According to DFT (r2SCAN), CdLi<sub>2</sub>Mn<sub>3</sub>O<sub>8</sub> (space group R-3m) has a largest single-site spin moment (m<sub>max</sub>) of 2.584 μB.

According to hybrid DFT (HSE06), Cl<sub>6</sub>Cs<sub>2</sub>PbV (space group Fm-3m) (in the unit cell of Cs<sub>2</sub>VPbBr<sub>6</sub>) has a largest single-site spin moment (m<sub>max</sub>) of 2.682 μB.